Calculated properties

Crystal & Symmetry & Case & Theory & Result \\
\hline
TaAs & I41md & (103) surface, ending in Ta over TaAs and, on the other side, ending in As over TaAs & DFT-r2SCAN & average surface formation energy 1.86 J m⁻²; mean surface stress (f$_{xx}$ + f$_{yy}$)/2 (tension positive) 3.0 N/m \\
cooperite (PtS) & - & (101) surface, S-terminated, with 2 Pt beneath, from the bulk band edges & DFT-HSE06 & IP 6.29 eV \\